Compound  System  Functional  Remark  Shortest Cu-Al distance [Å]  Shortest Cu-Sc distance [Å]  Bader charge of the Cu solute [e]  Expansion normal to the boundary, relative to the clean one [Å]
Cu substituting for Al at the Σ3 (112)[1-10] symmetric tilt grain boundary in L12 Al3Sc  0.61 solute atoms per nm²  DFT (r2SCAN)  the solute's site lies off the boundary plane  2.57  2.79  -1.19  -0.03